{"compound": "Cl6 H1 Np1", "space_group": "P1̄", "method": "r²SCAN+rVV10", "net magnetization [μB per atom]": 0.00}